First-principles data

(0001) surface of wurtzite CoO bearing 5.7 bridging OH groups per square nanometre, representing cobalt native oxide, reaction MoCl5 → MoCl4* + Cl* at a full inhibitor layer of butanethiol (bound by BuSH + OH* → C4H9S* + H2O; 5.7 per nm²), 1.40 nm² surface unit cell, gas-phase pressure of 10 Pa by transition-state theory on rev-vdW-DF2//r2SCAN+rVV10 (remark: not checked against measurements; a higher saddle may lie on the way; a surface atom is drawn up, over an unknown barrier; from a constrained structure, not a true saddle; its electronic state is in doubt; the inhibitors move aside, over an unknown barrier; the top is only an upper limit; the top may be a constrained point on the way into the layer; this method nearly closes the oxide's gap; with estimated vibrations) → log10 of forward reaction events per site per second at 400 °C, disregarding the reverse reaction -12.2
Co(0001) (clean surface), reaction Ru(tmm)(CO)3 → Ru(tmm)(CO)2* + CO* (Ru(tmm)(CO)3 = tricarbonyl(trimethylenemethane)ruthenium) at a full inhibitor layer of trimethoxy(propyl)silane (bound by Si(nPr)(OMe)3 → SiC6H15O3* + ½ H2; 1.4 per nm²), 1.47 nm² surface unit cell, gas-phase pressure of 10 Pa by transition-state theory on optB88-vdW//r2SCAN+rVV10 (remark: not checked against measurements; from a constrained structure, not a true saddle; the inhibitors move aside, over an unknown barrier; with estimated vibrations) → log10 of forward reaction events per site per second at 250 °C, disregarding the reverse reaction 4.2
pristine (100) surface of TiN, reaction [C4H4N]* + MoO2Cl2 → Cl* + [C4H4N]MoO2Cl* at a full inhibitor layer of pyrrole (bound by pyrrole → C4H4N* + ½ H2; 3.9 per nm²), less one molecule per cell,, 1.78 nm² surface unit cell, gas-phase pressure of 10 Pa by transition-state theory on r2SCAN+rVV10 (remark: not checked against measurements; from a constrained structure, not a true saddle; no saddle was found; with estimated vibrations) → log10 of forward reaction events per site per second at 400 °C, disregarding the reverse reaction 4.2
Cu(111) (clean surface), reaction Mn(iPr-amd)2 → Mn(iPr-amd)* + iPr-amd* (Mn(iPr-amd)2 = bis(N,N'-diisopropylacetamidinato)manganese), 1.48 nm² surface unit cell, gas-phase pressure of 10 Pa by transition-state theory on r2SCAN+rVV10 (remark: this method missed its lab check on sticking probabilities; crowded by its periodic images; from a constrained structure, not a true saddle; the adsorbed molecule has a nearly broken bond; with estimated vibrations) → log10 of forward reaction events per site per second at 250 °C, disregarding the reverse reaction 4.1